Simulation summary

When Y2O3 (cubic, Ia-3) is measured, the mean surface energy is 1.66 J/m² (surface enthalpy). Calculations on a (0001)-oriented surface of yttrium oxide Y2O3 in R-3c, no. 167 (thickness t = 7.6 Å) with optB86b-vdW (remark: doubtful: it includes the strain energy of another functional's geometry) yield a surface energy σ of 1.65 J m-2. With PET-OMat-S (machine-learned potential), we obtain for a (001)-oriented surface of gallium antimonide GaSb in Pa-3, no. 205 (thickness t = 3.8 Å) a surface energy σ of 0.26 J m-2. With GGA-PBEsol, we obtain for a (11-20)-oriented surface of cadmium zinc oxide CdZnO2 in P3m1, no. 156 (thickness t = 6.8 Å) a surface energy σ of 0.75 J m-2. Calculations on a (100)-oriented surface of platinum palladium silicide PtPdSi2 in Pmn2_1, no. 31 (thickness t = 5.3 Å) with GGA-PBEsol yield a surface energy σ of 1.64 J m-2. Calculations on a (100)-oriented surface of yttrium boride YB4 in P4/mbm, no. 127 (thickness t = 14.0 Å) with DFT-LDA yield a surface energy σ of 2.91 J m-2. With SevenNet-l3i5 (machine-learned potential), we obtain for the (100) surface of Sc3In2GaN6 in C2/m (4.8 Å film) a surface energy σ of 1.73 J m-2. Calculations on a (001)-oriented surface of Ni-Sn compound Ni3Sn4 in C2/m, no. 12 (thickness t = 10.0 Å) with GGA-PBEsol yield a surface energy σ of 1.08 J m-2. Experiment gives O2Zr (tetragonal, P42/nmc) a mean surface energy of 0.9 J/m² (powder, nanostructure, surface enthalpy, nanocrystalline, area from XRD crystallite size, oxide melt solution calorimetry). With GGA-PBEsol, we obtain for a (100)-oriented surface of tetragonal O2Zr (thickness t = 7.2 Å) (remark: doubtful: it includes the strain energy of another functional's geometry) a surface energy σ of 1.06 J m-2. Calculations on a (11-20)-oriented surface of AlInNSb in P3m1, no. 156 (thickness t = 5.9 Å) with GGA-PBE yield a surface energy σ of 0.33 J m-2. Calculations on a (11-20)-oriented surface of O3-CrKS2 (thickness t = 7.2 Å) with r²SCAN yield a surface energy σ of 0.64 J m-2. Calculations on a (110)-oriented surface of Co-Pt-Ni compound CoPt2Ni in Pmmm, no. 47 (thickness t = 4.4 Å) with GGA-PBE yield a surface energy σ of 1.70 J m-2. With DFT-LDA, we obtain for the (010) surface of Cu2GeSe3 in Cc (17.6 Å film) (remark: doubtful: it includes the strain energy of another functional's geometry) a surface energy σ of 0.56 J m-2. With MEAM (force field), we obtain for a (001)-oriented surface of titanium nitride TiN (thickness t = 10.5 Å) a surface energy σ of 2.30 J m-2. With GGA-PBE, we obtain for a (100)-oriented surface of indium gallium telluride In3GaTe4 in I-42m, no. 121 (thickness t = 16.4 Å) (remark: doubtful: it includes the strain energy of another functional's geometry) a surface energy σ of 0.14 J m-2. Calculations on a (110)-oriented surface of tungsten molybdenum nitride WMoN in I4_1md, no. 109 (thickness t = 6.0 Å) with MACE-MPA-0 (machine-learned potential) yield a surface energy σ of 2.32 J m-2. Experimentally, Nb (Im-3m) has a mean surface energy of 2.1 J/m² (high temperature, printed temperature unit doubtful). Calculations on the (110) surface of Nb in Im-3m (9.4 Å film) with DFT-LDA (remark: doubtful: it includes the strain energy of another functional's geometry) yield a surface energy σ of 2.39 J m-2.